Simulation summary

According to transition-state theory on ωB97M-V//r2SCAN+rVV10, the reaction O-H* + Si(nPr)Cl3 → O-Si(nPr)Cl2* + HCl (Si(nPr)Cl3 = trichloro(propyl)silane) on methylated amorphous SiO2 as a model for SiOCH, with 2.8 Si–CH3 nm⁻² and 1.4 OH nm⁻² (in-plane cell area 1.45 nm², pressure of the gas 10 Pa) (remark: not checked against measurements; one patch of a glass that a learned potential made; the slab may have a lower form) has an Arrhenius activation energy for product desorption into the gas phase at 250 °C of 0.22 eV and a log10 of the rate coefficient for desorption of the gaseous product in s⁻¹ at 250 °C of 12.5.

At the transition-state theory on HSE06-D3(BJ)//r2SCAN+rVV10 level, the reaction C2F3O2* + H2O → CF3COOH + OH* at a full inhibitor layer of CF3COOH (bound by CF3COOH + NH2* → C2O2F3* + NH3; 3.4 per nm²) on a-Si3N4 surface bearing 4.3 NH2 groups and 4.3 NH groups per nm² (in-plane cell area 1.16 nm², pressure of the gas 10 Pa) (remark: r2SCAN+rVV10 missed its lab check on layers' densities and losses; its edge-sharing tetrahedra may be unusually reactive; one patch of a glass that a learned potential made; the slab has a lower form) shows an Arrhenius activation energy for product desorption into the gas phase at 250 °C of 0.65 eV and a log10 of the rate coefficient for desorption of the gaseous product in s⁻¹ at 250 °C of 10.6.